DFT results

The reaction Nb-O + HF → Nb-F + H-O of one molecule with one Nb-O bond in amorphous-phase Nb2O5 (one scissile bond of 1.79 Å selected for a low-lying transition state, with 6 O around the target Nb and 2 Nb around the leaving O, whose other bond is at 144° to it) was studied in r²SCAN+rVV10 (remark: a learned potential made the glass; other bonds change too; the molecule falls apart with no barrier; the attacked bond doesn't fully break), where its ZPE correction to the reaction energy (from the gas-phase molecule and pristine glass) equals 0.09 eV.
The etch step *Al + *NH + HF(g) + NH3(g) → *Al-F + *NH-H + NH3(g) (HF splitting its H-F bond over Al and NH, with NH3 as the proton's relay) on AlN(10-10), with one NH2 on each top Al and one H on each top N (0.93 nm² cell) was studied in r²SCAN+rVV10 (remark: other bonds change too), where its ZPE(separated products) − ZPE(separated reactants) equals 0.12 eV.
The etch step F2(g) → F (on a further H) + F (on the site's neighbour Si), with the surface's C-Si and C-H parted, which frees HF (the first reaction of F2 near the C-Si back bond of (*Si)3CH) on 4H-SiC(000-1) slab whose top-layer C atoms are each capped with a single H (cell area 0.98 nm²) was studied in r²SCAN+rVV10 (remark: on the hexagonally stacked one of this polytype's two terraces; the path was followed in a higher electronic state), where its zero-point vibrational energy (ZPVE) contribution to the reaction energy from isolated reactants to product equals 0.05 eV.
Within r²SCAN+rVV10, the reaction O-H* + Ta(NMe2)5 → O-Ta(NMe2)4* + HNMe2 (first ligand exchange) on hydroxylated beta-Ga2O3 (010) surface with 5.8 terminal and 5.8 bridging OH groups per square nanometre (1.37 nm² supercell) (remark: other bonds change too) is found to have a change in zero-point energy from the separated reactants to the separated products of 0.02 eV.
Within r²SCAN+rVV10, the reaction W-O + HF → W-F + H-O of one molecule with one W-O bond in amorphous-phase WO3 (single site chosen for a low-energy product: bond length 1.76 Å, W under attack with 5 O neighbors, departing O with 2 W neighbors and a bond angle of 126°) (remark: a learned potential made the glass; its cells are open ones, with large voids; the molecule falls apart with no barrier) is found to have a ZPE correction to the reaction energy (from the gas-phase molecule and pristine glass) of 0.11 eV.
Within r²SCAN+rVV10, the reaction O-TiCl3* + O → O-TiOCl2* + Cl (ligand's substitution by a radical; following O-H* + TiCl4 → O-TiCl3* + HCl; the grafted Ti is bonded to one O and one OH of the surface) on anatase TiO2(001) with a terminal hydroxyl coverage of 4.7 OH/nm² (1.28 nm² supercell) is found to have a change in zero-point energy from the separated reactants to the separated products of 0.03 eV.
Within r²SCAN+rVV10, the reaction WCl5 → WCl4* + Cl* (dissociative adsorption) on clean Ti(0001) (1.19 nm² supercell) (remark: r2SCAN+rVV10's magnetism here may be an artefact) is found to have a zero-point correction to ΔE_rxn, from the separated reactants to the product of 0.03 eV.
The reaction I* + H* → HI(g) (recombinative desorption) at an adatom and the nearest rest atom (Si-I and Ge-H) on otherwise clean Si(111)-2×2 with adatoms (1.54 nm² cell) was studied in r²SCAN+rVV10, where its ZPE correction to the reaction energy, with separated products as the final state equals -0.10 eV.
The reaction O-H* + In(NMe2)3 → O-In(NMe2)2* + HNMe2 (first ligand exchange) on α-cristobalite SiO2(101) surface with 4.9 single silanol groups/nm² (cell area 1.63 nm²) was studied in r²SCAN+rVV10 (remark: other bonds change too), where its ZPE(separated products) − ZPE(separated reactants) equals 0.04 eV.
The reaction AsH* → As* + H* (decomposition of an adsorbed fragment; the group's H moves to a surface Ge atom that is three or more bonds from its site) bridging neighbouring atoms of two dimers in one row (Ge and Ge) on otherwise unpassivated Ge(001)-(2×1) (2.56 nm² supercell) was studied in r²SCAN+rVV10 (remark: other bonds change too; the surface rearranged as it relaxed), where its ZPE(final state) − ZPE(initial state) equals 0.00 eV.
Within r²SCAN+rVV10, the reaction Ge-Ge + HCl → Ge-Cl + H-Ge of one molecule with one Ge-Ge bond in amorphous-phase GeSe (scissile homonuclear Ge–Ge bond of 2.6 Å, picked for low TS energy, attacked Ge bound to 3 Se and 1 Ge, leaving Ge bound to 2 Se and 1 Ge at angles of 92° and 93° to the bond) (remark: a learned potential made the glass; the attacked bond doesn't fully break) is found to have a ZPE correction to the reaction energy (from the gas-phase molecule and pristine glass) of 0.05 eV.
Within r²SCAN+rVV10, the reaction I* + H* → HI(g) (recombinative desorption) at facing atoms of two dimer rows (Ge-I and Sn-H) on otherwise H-saturated Ge(001)(2×1) (2.56 nm² supercell) (remark: its electronic state is in doubt) is found to have a ZPE correction to the reaction energy, with separated products as the final state of -0.05 eV.